MoSeS [P-3m1, No. 164], +0.8% biaxial strain in the (0001) plane by PET-OMat-S+D3(BJ) (machine-learned potential) -> volume per atom 19 Å³ per atom
CaMgGe [F-43m, No. 216] by SevenNet-0 (machine-learned potential) -> polycrystalline longitudinal sound velocity 4.915 km s⁻¹, polycrystalline transverse sound velocity 2.744 km s⁻¹, Debye temperature from elastic constants 306.4 K